DFT results

| Crystal | System | Method | Remark | Result |
|---|---|---|---|---|
| reaction Ru(cymene)(chd)* + O* → Ru(cyclo[C(C(CH3)2)CHCHC(CH3)CHCH])(chd)* + OH* on Ru(0001) precovered with 5.0 O per nm² | 1.59 nm² cell, chd: 1,3-cyclohexadiene, cymene: p-cymene | harmonic transition-state theory on r2SCAN+rVV10//rev-vdW-DF2 | the same calculation in rev-vdW-DF2 missed its lab check on clean surfaces' barriers; may be too fast, as any rise to the separated fragments isn't counted | log10 of the forward rate constant in s⁻¹ at 200 °C, per site at unit coverages -3.1; log10 of the forward rate constant in s⁻¹ at 300 °C, per site at unit coverages -0.2; log10 of the forward rate constant in s⁻¹ at 400 °C, per site at unit coverages 1.8 |
| GaAs | S_As–H_i complex, charge 0, C3v symmetry, local vibrational mode: the highest of 4, mainly a stretch of Ga-H | PBEsol at r2SCAN's lattice | - | harmonic frequency calculated in the 64-atom host supercell with one k-point 1614 1/cm |